Computed values

r²SCAN run on Cr₄F₁₁ (C2/c) finished: volume per atom = 13 A^3/atom